Simulation summary

formula & case & theory & remark & result \\
\hline
(111) face of bare gold & ordered monolayer of the thiol C10H5F17S (R-SH → RS* + ½ H2, R = 1H,1H,2H,2H-perfluorodecyl), 2.75 molecules/nm², 1 per cell & r2SCAN+rVV10 on rev-vdW-DF2 geometries & this kind of calculation missed its lab check; without the metal adatoms that real thiolates bind; such changes were mostly too negative; without the herringbone reconstruction & ΔΦ -0.17 eV \\
bare W(110) & ordered monolayer of the phosphonic acid C12H24F3O3P (R-PO(OH)2 → RPO3H* + ½ H2, R = 12,12,12-trifluorododecyl), 4.72 molecules per nm², 1 per cell & rev-vdW-DF2 & this kind of calculation missed its lab check; such changes were mostly too negative & ΔΦ -1.66 eV \\
bare anatase TiO2(101) & ordered monolayer of the alcohol C4H10O (R-OH → RO* + H*, R = butyl, H* on a surface anion), 5.17 molecules per nm², 2 per cell & r2SCAN+rVV10 on rev-vdW-DF2 geometries & this kind of calculation missed its lab check; such changes were mostly too negative; protons moved, so the layer isn't quite the equation's product & work function shift relative to the uncoated surface, from the vacuum potential step in the absence of band bending -2.11 eV \\
bare TiN(100) & ordered monolayer of the phosphonic acid C8H19O3P (R-PO(OH)2 → RPO3* + H2, R = octyl), 3.2 molecules per nm², 2 per cell & rev-vdW-DF2 & this kind of calculation missed its lab check; such changes were mostly too negative & ΔΦ 0.73 eV \\
(100) face of bare copper & ordered monolayer of the thiol C10H5F17S (R-SH → RS* + ½ H2, R = 1H,1H,2H,2H-perfluorodecyl), 3.16 molecules/nm², 1 per cell & rev-vdW-DF2 & this kind of calculation missed its lab check; without the metal adatoms that real thiolates bind; such changes were mostly too negative & ΔΦ 0.17 eV \\
Si(111):H (1 H per topmost Si) & ordered monolayer of the alkene C14H28 (Si-H* + R-CH=CH2 → Si-CH2CH2R*, R = dodecyl), 5.21 molecules/nm², 2 per cell & rev-vdW-DF2 & this kind of calculation missed its lab check; such changes were mostly too negative & work function shift relative to the uncoated surface, from the vacuum potential step in the absence of band bending -0.92 eV \\
(110) face of bare molybdenum & ordered monolayer of the phosphonic acid C2H7O3P (R-PO(OH)2 → RPO3H* + ½ H2, R = ethyl), 4.09 molecules/nm², 2 per cell & rev-vdW-DF2 & this kind of calculation missed its lab check; such changes were mostly too negative & ΔΦ -2.60 eV \\
pristine α-Al2O3(0001) & ordered monolayer of the phosphonic acid C11H23O3P (R-PO(OH)2 → RPO3H* + H*, R = undec-10-enyl, H* on a surface anion), 2.56 molecules/nm², 1 per cell & BEEF-vdW on rev-vdW-DF2 geometries & this kind of calculation missed its lab check; such changes were mostly too negative; protons moved, so the layer isn't quite the equation's product; includes a rearrangement of the surface & work function shift relative to the uncoated surface, from the vacuum potential step in the absence of band bending -0.20 eV \\
bare Cu2O(111) surface & ordered monolayer of the thiol C4H10S (R-SH → RS* + H*, R = butyl, H* on a surface anion), 3.23 molecules/nm², 1 per cell & r2SCAN+rVV10 on rev-vdW-DF2 geometries & this kind of calculation missed its lab check; such changes were mostly too negative; a non-stoichiometric surface may be more stable; includes a rearrangement of the surface & work function shift relative to the uncoated surface, from the vacuum potential step in the absence of band bending -1.33 eV \\
bare Ir(111) & ordered monolayer of the carboxylic acid C19H38O2 (R-COOH → RCOO* + ½ H2, R = octadecyl), 5.24 molecules per nm², 1 per cell & r2SCAN+rVV10 on rev-vdW-DF2 geometries & this kind of calculation missed its lab check; such changes were mostly too negative & ΔΦ -2.40 eV \\
α-cristobalite SiO2(101) with 4.9 single silanols per nm² & ordered monolayer of the aminosilane C8H21NSi (O-H* + R-SiMe2(NMe2) → O-SiMe2R* + HNMe2, R = butyl), 2.45 molecules per nm², 2 per cell & BEEF-vdW on rev-vdW-DF2 geometries & this kind of calculation missed its lab check; such changes were mostly too negative & work function shift relative to the uncoated surface, from the vacuum potential step in the absence of band bending -0.74 eV \\
clean monoclinic WO3(001) & ordered monolayer of the phosphonic acid C8H19O3P (R-PO(OH)2 → RPO3H* + H*, R = octyl, H* on a surface anion), 1.84 molecules/nm², 1 per cell & BEEF-vdW on rev-vdW-DF2 geometries & this kind of calculation missed its lab check; such changes were mostly too negative; protons moved, so the layer isn't quite the equation's product & work function shift relative to the uncoated surface, from the vacuum potential step in the absence of band bending -1.26 eV \\
(111) face of bare rhodium & ordered monolayer of the thiol C12H26S (R-SH → RS* + ½ H2, R = dodecyl), 4.6 molecules/nm², 2 per cell & rev-vdW-DF2 & this kind of calculation missed its lab check; such changes were mostly too negative & ΔΦ -1.73 eV \\
clean monoclinic HfO2(001) & ordered monolayer of the phosphonic acid C8H19O3P (R-PO(OH)2 → RPO3H* + H*, R = octyl, H* on a surface anion), 3.79 molecules/nm², 1 per cell & optB88-vdW on rev-vdW-DF2 geometries & this kind of calculation missed its lab check; such changes were mostly too negative & work function shift relative to the uncoated surface, from the vacuum potential step in the absence of band bending -1.53 eV \\
bare Ta(110) & ordered monolayer of the phosphonic acid C6H7O3P (R-PO(OH)2 → RPO3H* + ½ H2, R = phenyl), 4.35 molecules per nm², 2 per cell & optB88-vdW on rev-vdW-DF2 geometries & this kind of calculation missed its lab check; such changes were mostly too negative; noisy by about 0.05 eV & ΔΦ -2.75 eV \\
(0001) face of bare ruthenium & ordered monolayer of the thiol C11H24S (R-SH → RS* + ½ H2, R = undecyl), 3.97 molecules/nm², 1 per cell & r2SCAN+rVV10 on rev-vdW-DF2 geometries & this kind of calculation missed its lab check; such changes were mostly too negative & ΔΦ -2.17 eV \\